With ωB97M-V/C-PCM//B3LYP-D4, we obtain for HF$_2$⁻-mediated Ge–O cleavage of Ge(OH)$_3$-OSiH$_3$, a cluster model of oxidized SiGe, in aqueous solution (2 further explicit waters, etchant at 1 mol/L, associative path) (remark: this method missed its lab check; the change with temperature is unreliable) a per-bond log10 TST rate (rate in s⁻¹) for 1 M etchant at T = 80 °C of 6.6.

Calculations on OH⁻ + N(CH$_3$)$_4$⁺ cleavage of the B-O bond, borosilicate glass cluster model BF$_2$-OSi(OH)$_3$, in water (3 further explicit waters, etchant at 1 mol/L, its parts already together, associative path) with ωB97M-V/C-PCM//B3LYP-D4 (remark: this method missed its lab check; no saddle was found, so a constrained structure stands in for it; in ωB97M-V/SMD it lies below a neighboring minimum, so is no barrier from that side) yield a ΔG‡(TS1) relative to separated reactants (B–O formation + 2 H transfers, 25 °C) of -36.4 kJ mol⁻¹.

Calculations on the reaction Co(acac)2* → Co(acac)* + acac* on Si-terminated CoSi2(111) precovered with 8.1 H per nm² (1.49 nm² cell, acac: acetylacetonate) with harmonic transition-state theory on RPBE//rev-vdW-DF2 (remark: the layer has a lower arrangement that the search missed; DFT didn't follow the whole path; may be too fast, as any rise to the separated fragments isn't counted) yield a log10 of the reactive sticking probability at 300 °C, assuming no blocking by the layer of -17.2.

With rev-vdW-DF2, we obtain for an ordered monolayer of the amine C8H19N (R-NH2 → RNH2*, R = octyl) on bare AlN(10-10) (2.59 molecules per nm², 2 per cell) (remark: this kind of calculation missed its lab check; such tilts were far too large; protons moved, so the layer isn't quite the equation's product) an average inclination of the tails to the substrate normal of 64 deg.

With LDA, we obtain for polar Pca2₁ HfO$_2$ containing Gd on 6.25% of cation sites together with compensating O-site vacancies on 1.56% of O sites ((001) film at +2% biaxial strain, one quasi-random Hf30Gd2O63 cell, uniform polarization reversal through the tetragonal structure) (remark: not checked against measurements; the tetragonal structure is distorted) a transition-state energy for polarization switching, relative to the initial polar state of 60.1 meV per formula unit, an end-point energy difference of the switching path (final minus initial) at fixed dopant arrangement of 19.0 meV per formula unit and a spontaneous polarization P$_s$ (half the switched charge along c) of 46.1 μC/cm2.

Calculations on the gas-phase ion-pair formation e⁻ + TeH(NHtBu) → Te(NHtBu)⁺ + H⁻ + e⁻ with r²SCAN-D4//ωB97X-D3(BJ) (remark: not checked against measurements; a ground state's spin is unsure) yield a 0 K thermochemical threshold energy of 9.19 eV.

With DD-r²SCAN, we obtain for the V$_{\mathrm{P}}$–Mg$_{\mathrm{Ga}}$ center in 3C-gallium phosphide (in its lowest form at each charge) (remark: not checked against measurements) a lowest principal value of the defect elastic dipole, q = -2, Fermi energy at the valence-band maximum (expansion positive) of -14.9 eV, a second-largest principal value of the elastic dipole tensor P$_{ij}$ at q = -2 with the Fermi level at the valence band edge (positive sign for expansion) of -11.5 eV and a maximum eigenvalue of the elastic dipole tensor P$_{ij}$ for q = -2 and E$_F$ = E$_{VBM}$ (positive = expansive) of 2.1 eV.

With r²SCAN + harmonic transition-state theory, we obtain for Cl migration by the interstitial mechanism in Ti2AlC (space group P63/mmc) (in the slowest direction, along [001]) (remark: not checked against measurements; one saddle of the network is mostly a move of host atoms, with an assumed prefactor; a lower path may have been missed; most of the impurity would be trapped at vacancies, so a measured diffusivity would be lower) a common logarithm of the diffusion constant in m² s⁻¹ at 100 °C of -74.2, a common logarithm of the diffusion constant in m² s⁻¹ at 400 °C of -43.9, a common logarithm of the diffusion constant in m² s⁻¹ at 800 °C of -29.8, a diffusion activation energy Q (from the slope of the Arrhenius plot at 400 °C) of 5.04 eV and a log₁₀ of the diffusivity prefactor in m²/s at 400 °C of -6.1.